First-principles data

1. NiAs-type BaO [P63/mmc], (11-20) surface, 15.0 Å film: PBEsol ionization potential 2.14 eV [measured: BaO (Fm-3m): ionisation energy = 5 eV (photoemission threshold)]